Computed values

* Zr₄GeC₂S in P6̄m2: r²SCAN formation energy per atom -1.26 eV/atom
* HfZr₂S₃Se₃ in R3, 2D sheet, 2 monolayers: rVV10 hole eff. mass (directional harmonic avg.) 0.220 m_0